Simulation summary

## Mg substituting for Ti at the (113) twin boundary in C54 TiSi2, substituting for Ti 3.5 Å from the boundary plane, one solute atom per 0.72 nm², with a the shortest axis and c the longest
r²SCAN results
remark: not checked against measurements
segregation energy from a substitutional site in bulk TiSi2 (negative if bound): -0.24 eV

## Sb substituting for Si at the coincidence interface of C54 TiSi2(001) with Ti-terminated TiN(111), substituting on the most compressed Si site, one solute atom per 1.38 nm², matched at 7:19 surface cells, rotated by 4.2°, TiN strained by -3.1% and -3.6%, with a the shortest axis and c the longest
r²SCAN results
remark: not checked against measurements; an idealized interface, with no sites tried inside the TiN; may not be fully relaxed; the host has moments that may be an artifact; the interface was relaxed in a higher electronic state
segregation energy from a substitutional site in bulk TiSi2 (negative if bound): 0.03 eV